Calculated properties

NaLi2Ca6N3Te3 in C2/m | DFT-HSE06 | mixing energy relative to LiCa2NTe and NaCa2NTe in the P4/mmm structure 0.066 meV/atom